First-principles data

| compound | symmetry | case | method | energy measured from that of the P3m1 ordering with an unlike-pair fraction of 25% [meV/atom] |
|---|---|---|---|---|
| ordered Ga0.5Al0.5N | P3m1 | P3m1 configuration, 38% heteroatomic pairs | PBE | 0.593 |